amorphous InGaZnO4 quenched at 3 K/ps, O atom (neighbours Ga at 1.81 Å (which has 4 O), Zn at 1.88 Å (4 O), In at 2.10 Å (5 O); 3.72 Å from the defect) at an O vacancy holding one H (charge -1; as H on metal; the missing O was bonded to 2 In and 1 Zn; nearest metals Zn at 1.4 Å, Ga at 1.5 Å, In at 2.4 Å, Zn at 2.9 Å and Zn at 3.5 Å) / HSE06 ΔSCF on r²SCAN geometries (remark: not checked against measurements; a learned potential made the glass; metals trap two of the electrons, and in HSE06 such forms are almost never as stable as charge +1; without the cell's charged background, about 0.2 eV higher per unit of positive charge) / oxygen 1s core-level binding energy minus its mean value in the film without defects -0.59 eV
SiO2 on relaxed Si0.75Ge0.25(001), O atom (bonded to 2 Si at 1.61 to 1.62 Å with an angle of 158°; 0.2 Å into the Si0.75Ge0.25 from the interface) in a stack / HSE06 ΔSCF (remark: atoms' shifts narrowly missed their lab check; one small model of the interface; the alloy is an ordered stand-in; includes this model's interface dipole) / ΔE_B(O 1s) referenced to the average line position inside the a-SiO2 layer -1.38 eV
TiN(001)/a-HfO2/TiN(001) MIM structure with 5.2 added oxygen atoms per nm², O atom (bonded to 1 Mg at 1.91 Å and 2 Hf at 2.00 to 2.04 Å; bonded to the added Mg; 4.2 Å into the amorphous HfO2 from the electrode's outer plane) at Mg on Hf's site (3.1 Å into the amorphous HfO2 from the electrode's outer plane) in a stack / LAK ΔSCF on r²SCAN geometries (remark: atoms' shifts narrowly missed their lab check; one small model of the interface; the stack has a lower, rebuilt form; the shift's zero is unsure by a few tenths of an eV) / O 1s binding energy shift with respect to the average in defect-free amorphous HfO2 at 3–5.5 Å from the metal -0.88 eV
(101) surface of α-cristobalite SiO2 with Si-CH3 groups at a coverage of 4.9 nm⁻², O atom (in C5H8O2; bonded to H and C; donating an H bond to O) of reacted acetylacetone (enol) (turned into C6H11O2 (with CH3 from the slab, on Si)), coverage 0.61 × 10¹⁴ cm⁻² / r²SCAN ΔSCF on r²SCAN+rVV10 geometries (remark: not checked against measurements; other products may be lower) / core-level O 1s binding-energy shift (relative to O bonded to H and C in gaseous Hacac) -0.93 eV / initial-state part of the O 1s shift (relative to O bonded to H and C in gaseous Hacac) -0.35 eV / final-state (screening) part of the O 1s shift (relative to O bonded to H and C in gaseous Hacac) -0.58 eV
a-GaZnO (Ga:Zn = 5:1), O atom (neighbours Ga at 1.93 Å (which has 5 O), Ga at 1.93 Å (4 O), Ga at 2.00 Å (5 O); 2.69 Å from the defect) at an O vacancy holding one H (charge +1; as H on metal; the missing O was bonded to 3 Ga; nearest metals Ga at 1.8 Å, Ga at 2.2 Å, Ga at 2.4 Å, Ga at 3.3 Å and Ga at 3.5 Å) / HSE06 ΔSCF on r²SCAN geometries (remark: not checked against measurements; a learned potential made the glass; without the cell's charged background, about 0.2 eV higher per unit of positive charge) / oxygen 1s core-level binding energy minus its mean value in the film without defects 0.27 eV